Computed values

tetragonal ordered Na0.5Li0.5In0.5Ga0.5S2 (I-4) by PBEsol+D3 (remark: doubtful: it includes the strain energy of another functional's geometry) -> mixing energy relative to Li2InGaS4 and Na2InGaS4 in the I-4 structure 24.47 meV per atom